{"formula": "rubidium tin telluride (Rb4Sn2Te7)", "sg": "C2/c", "xc": "r2SCAN+rVV10", "K0 [GPa]": 13}
{"formula": "nickel zinc gallium nitride (Ni12Zn3GaN3)", "sg": "R-3m", "xc": "a calculation of the electrons' pair interaction (RPA screening on LDA's bands)", "Coulomb parameter μ": 0.50}